First-principles data

DFT (r2SCAN) run on K2Hf2SnO7 (Pnma) finished: mean atomic volume = 14.3 Å^3/atom
r2SCAN+D4 run on Zr₃C₂Bi₂ (R3̄m, No. 166) finished: magnetization M = 0.00 Bohr magnetons per atom
hybrid DFT (HSE06) run on ordered CdSiSb₀.₅As₁.₅ (Pc, No. 7) finished: computed Eg (direct) = 1.40 eV, computed band gap with SOC = 1.28 eV
DFT (r2SCAN) run on ZrBi₂ (210) (Pnma, No. 62) finished: specific surface energy = 0.59 J/m^2
r2SCAN+U run on Cu₃Al₂IrO₆ (C2/m, No. 12) finished: mean atomic volume = 10.6 Å^3/atom
r2SCANh run on CaSn₂Ge(SO₄)₆ (R3, No. 146) finished: magnetization M = 0.00 Bohr magnetons per atom
DFT (r2SCAN) run on LiAgCdGeS₄ (I4̄, No. 82) finished: E_form = -0.73 eV/atom
r2SCAN+rVV10 run on Cd6ZnSb2Te4 (C2), (001) surface finished: specific surface energy = 0.45 J/m^2
HSEsol run on MgAuScO₃ (R3m, No. 160) finished: E_form = -2.52 eV/atom
DFT (r2SCAN) run on Cu2InAlSe3S (P1), (010) surface finished: specific surface energy = 0.45 J/m^2
DFT (r2SCAN) run on NiPtP₆ (100) (C2/m, No. 12) finished: work function φ = 5.31 eV
TASK run on ordered TaCoGe₀.₅Si₀.₅ (P4̄m2, No. 115) finished: computed band-gap energy = 1.53 eV